First-principles data

formula  case  theory  remark  minimum Ti-Ti internuclear distance [Å]  nearest-neighbor Ti-Ir distance (shortest) [Å]  Bader-analysis charge state of the titanium solute (negative = electrons gained) [e]  change in grain boundary normal expansion with respect to the clean boundary [Å]
Ti at the Σ9 (114)[1-10] symmetric tilt grain boundary in fcc Ir  substitutional at Ir site, 3.19 solute atoms/nm²  r2SCAN  a lower structure may exist  2.72  2.73  1.46  -0.10